Calculated properties

Calculations on MgPb (P63/mmc) with DFT (PBEsol) yield a mass per unit volume of 6.999 g cm⁻³, a mean nearest-neighbour distance of 3.036 Å, a cell length a of 4.577 Å, a cell parameter along the c axis of 6.054 Å and an avg. NN distance at the Mg site (8 neighbors) of 3.041 Å.
With DFT (PBEsol), we obtain for Mg4SSeTe2 (P3m1, #156) a mass per unit volume of 3.373 g cm⁻³, a mean nearest-neighbour distance of 2.598 Å, a cell length a of 4.338 Å, a cell parameter along the c axis of 14.00 Å and an avg. NN distance at the Mg site (4 neighbors) of 2.653 Å.
With DFT (PBEsol), we obtain for GeGa2Te4 (R-3m, #166) a mass per unit volume of 6.651 g cm⁻³, a mean nearest-neighbour distance of 2.772 Å, a cell length a of 3.919 Å, a cell parameter along the c axis of 40.68 Å and an avg. NN distance at the Ga site (6 neighbors) of 2.810 Å.
Calculations on Pt3Al (Pm-3m, #221) (uniaxial strain ε = +1.5% along [110]) with DFT (PBEsol) yield a mass per unit volume of 17.44 g cm⁻³, a mean nearest-neighbour distance of 2.730 Å, a smallest first-neighbour distance of aluminum of 2.730 Å, a longest Al bond length in the first coordination shell of 2.777 Å and a ⟨ε⊥⟩ of -0.451 %. Experiment gives unstrained Pt3Al (phase not stated) a density of 17.453 g/cm³ (X-ray).
With DFT (PBE), we obtain for silver sulphide (Pn-3m, #224) a mass per unit volume of 5.111 g cm⁻³. In the lab, Ag2S (beta) shows a density of 7.32 g/cm³ (298 K).
With DFT (PBE), we obtain for HfZr2SiO8 (P-4m2) a mass per unit volume of 6.537 g cm⁻³, a mean nearest-neighbour distance of 1.989 Å, a cell length a of 3.499 Å, a cell parameter along the c axis of 10.73 Å and an avg. NN distance at the Si site (8 neighbors) of 2.170 Å.
Calculations on half-Heusler ScPdSb (F-43m) with DFT (PBEsol) yield a mass per unit volume of 7.278 g cm⁻³, a mean nearest-neighbour distance of 2.725 Å, a cell length a of 6.293 Å and an avg. NN distance at the Pd site (8 neighbors) of 2.725 Å.
Calculations on MoO3 (Cmcm) with rVV10 yield a mass per unit volume of 4.651 g cm⁻³, a mean nearest-neighbour distance of 1.811 Å, a cell length a of 3.790 Å, a b lattice parameter of 14.41 Å, a cell parameter along the c axis of 3.765 Å and a minimum pair distance r_min around Mo sites of 1.686 Å. In the lab, MoO3 (Pnma) shows a density of 4.696 g/cm³ (299 K).